Simulation summary

- Pt9In2Sn (space group P4/mmm): r2SCAN meta-GGA platinum 5d occupation number per atom 9.0, E_F-referenced center of mass of the occupied Pt 5d partial DOS -3.17 eV, indium 5s occupation number per atom 1.2, E_F-referenced center of mass of the occupied In 5s partial DOS -6.24 eV, indium 5p occupation number per atom 2.1, E_F-referenced center of mass of the occupied In 5p partial DOS -4.69 eV
- ThZnGe2 (space group I4/mmm): r2SCAN meta-GGA thorium 6d occupation number per atom 2.8, E_F-referenced center of mass of the occupied Th 6d partial DOS -3.00 eV, thorium 5f occupation number per atom 0.6, E_F-referenced center of mass of the occupied Th 5f partial DOS -1.56 eV, zinc 3d occupation number per atom 9.9, E_F-referenced center of mass of the occupied Zn 3d partial DOS -7.86 eV
- Ba6S5 (space group C2/m): r²SCAN+rVV10 barium 5p occupation number per atom 6.0, E_F-referenced center of mass of the occupied Ba 5p partial DOS -14.52 eV, sulfur 3p occupation number per atom 5.5, E_F-referenced center of mass of the occupied S 3p partial DOS -3.76 eV
- MnPd14Bi (space group P4/mmm): r2SCAN meta-GGA manganese 3d occupation number per atom 5.4, E_F-referenced center of mass of the occupied Mn 3d partial DOS -2.99 eV, palladium 4d occupation number per atom 9.3, E_F-referenced center of mass of the occupied Pd 4d partial DOS -2.50 eV, bismuth 6s occupation number per atom 1.6, E_F-referenced center of mass of the occupied Bi 6s partial DOS -11.68 eV
- BiHg4Se2Cl5 (space group P21/c): r²SCAN+rVV10 bismuth 6s occupation number per atom 2.0, bismuth 6s band centre (filled states only, valence band top at zero) -9.30 eV, bismuth 6p occupation number per atom 1.8, mercury 5d occupation number per atom 9.9, mercury 5d band centre (filled states only, valence band top at zero) -5.60 eV, selenium 4p occupation number per atom 4.7
- CsLuTe3O8 (space group R-3): r2SCAN meta-GGA tellurium 5s occupation number per atom 1.3, tellurium 5s band centre (filled states only, valence band top at zero) -8.00 eV, tellurium 5p occupation number per atom 1.9, tellurium 5p band centre (filled states only, valence band top at zero) -4.26 eV, oxygen 2p occupation number per atom 5.0, oxygen 2p band centre (filled states only, valence band top at zero) -2.50 eV
- La2Rh2Ag (space group P4/mbm): r2SCAN meta-GGA silver 4d occupation number per atom 9.8, E_F-referenced center of mass of the occupied Ag 4d partial DOS -4.91 eV
- C8H6BrCl3O (space group P-1): r²SCAN+rVV10 bromine 4p occupation number per atom 5.1, bromine 4p band centre (filled states only, valence band top at zero) -1.77 eV, chlorine 3p occupation number per atom 5.0, chlorine 3p band centre (filled states only, valence band top at zero) -3.07 eV
- LiNpI6 (space group P-31m): r²SCAN+rVV10 neptunium 6d occupation number per atom 2.6, neptunium 5f occupation number per atom 4.0, neptunium 5f band centre (filled states only, valence band top at zero) -1.18 eV, iodine 5p occupation number per atom 5.1, iodine 5p band centre (filled states only, valence band top at zero) -1.59 eV
- C14H19ClO (space group P21/m): r²SCAN+rVV10 carbon 2p occupation number per atom 2.9, carbon 2p band centre (filled states only, valence band top at zero) -4.13 eV, hydrogen 1s occupation number per atom 0.7, hydrogen 1s band centre (filled states only, valence band top at zero) -4.87 eV, oxygen 2p occupation number per atom 4.6, oxygen 2p band centre (filled states only, valence band top at zero) -2.80 eV
- C13H16O5 (space group C2): r²SCAN+rVV10 carbon 2p occupation number per atom 2.7, carbon 2p band centre (filled states only, valence band top at zero) -5.07 eV, hydrogen 1s occupation number per atom 0.7, hydrogen 1s band centre (filled states only, valence band top at zero) -5.62 eV, oxygen 2p occupation number per atom 4.6, oxygen 2p band centre (filled states only, valence band top at zero) -3.80 eV
- Sr2NiPt3Al4 (space group P-4m2): r2SCAN meta-GGA nickel 3d occupation number per atom 9.0, E_F-referenced center of mass of the occupied Ni 3d partial DOS -1.77 eV, platinum 5d occupation number per atom 9.2, E_F-referenced center of mass of the occupied Pt 5d partial DOS -3.86 eV, aluminum 3p occupation number per atom 2.3, E_F-referenced center of mass of the occupied Al 3p partial DOS -3.22 eV
- BaFe2O(BO3)2 (space group R32): r²SCAN+U oxygen 2p occupation number per atom 5.1, oxygen 2p band centre (filled states only, valence band top at zero) -2.60 eV
- NiTiMoO6 (space group P42nm): r²SCAN+U oxygen 2p occupation number per atom 4.9, oxygen 2p band centre (filled states only, valence band top at zero) -2.94 eV
- W2SiP (space group P4mm): r2SCAN meta-GGA tungsten 5d occupation number per atom 5.2, E_F-referenced center of mass of the occupied W 5d partial DOS -3.30 eV, silicon 3p occupation number per atom 2.7, E_F-referenced center of mass of the occupied Si 3p partial DOS -4.74 eV, phosphorus 3p occupation number per atom 3.4, E_F-referenced center of mass of the occupied P 3p partial DOS -5.55 eV
- YRuAl3 (space group Pm-3m): r2SCAN meta-GGA yttrium 4d occupation number per atom 2.4, E_F-referenced center of mass of the occupied Y 4d partial DOS -2.46 eV, ruthenium 4d occupation number per atom 7.5, E_F-referenced center of mass of the occupied Ru 4d partial DOS -2.29 eV, aluminum 3p occupation number per atom 2.1, E_F-referenced center of mass of the occupied Al 3p partial DOS -3.07 eV
- LaPt4Zn6 (space group P-6m2): r2SCAN meta-GGA zinc 3d occupation number per atom 10, E_F-referenced center of mass of the occupied Zn 3d partial DOS -7.24 eV
- La3Cu8Zn (space group P3m1): r2SCAN meta-GGA lanthanum 5d occupation number per atom 2.8, E_F-referenced center of mass of the occupied La 5d partial DOS -2.43 eV, lanthanum 4f occupation number per atom 0.2, E_F-referenced center of mass of the occupied La 4f partial DOS -1.92 eV, copper 3d occupation number per atom 9.7, E_F-referenced center of mass of the occupied Cu 3d partial DOS -3.11 eV
- C12H13NOS (space group P21): r²SCAN+rVV10 nitrogen 2p occupation number per atom 3.3, nitrogen 2p band centre (filled states only, valence band top at zero) -6.43 eV, sulfur 3p occupation number per atom 4.3, sulfur 3p band centre (filled states only, valence band top at zero) -1.32 eV
- La2NiSe (space group Cmcm): r²SCAN+rVV10 lanthanum 5d occupation number per atom 2.2, E_F-referenced center of mass of the occupied La 5d partial DOS -2.37 eV, lanthanum 4f occupation number per atom 0.2, E_F-referenced center of mass of the occupied La 4f partial DOS -1.99 eV, nickel 3d occupation number per atom 8.9, E_F-referenced center of mass of the occupied Ni 3d partial DOS -1.66 eV
- Y3NpPu2N6 (space group C2/m): r2SCAN meta-GGA plutonium 6d occupation number per atom 1.7, E_F-referenced center of mass of the occupied Pu 6d partial DOS -3.12 eV, plutonium 5f occupation number per atom 5.1, E_F-referenced center of mass of the occupied Pu 5f partial DOS -1.23 eV, nitrogen 2p occupation number per atom 4.0, E_F-referenced center of mass of the occupied N 2p partial DOS -3.16 eV
- CaNiCrO(PO4)2 (space group Pnma): r²SCAN+U nickel 3d occupation number per atom 8.2, nickel 3d band centre (filled states only, valence band top at zero) -2.54 eV, chromium 3d occupation number per atom 4.0, chromium 3d band centre (filled states only, valence band top at zero) -3.17 eV, phosphorus 3p occupation number per atom 1.0, phosphorus 3p band centre (filled states only, valence band top at zero) -5.83 eV
- La2TiRh4Sb3 (space group P-4m2): r2SCAN meta-GGA rhodium 4d occupation number per atom 8.4, E_F-referenced center of mass of the occupied Rh 4d partial DOS -2.74 eV, antimony 5s occupation number per atom 1.5, E_F-referenced center of mass of the occupied Sb 5s partial DOS -10.31 eV, antimony 5p occupation number per atom 3.4, E_F-referenced center of mass of the occupied Sb 5p partial DOS -3.82 eV
- Ca2MgGa2 (space group C2/m): r2SCAN meta-GGA gallium 4s occupation number per atom 1.5, E_F-referenced center of mass of the occupied Ga 4s partial DOS -5.97 eV, gallium 4p occupation number per atom 3.2, E_F-referenced center of mass of the occupied Ga 4p partial DOS -1.54 eV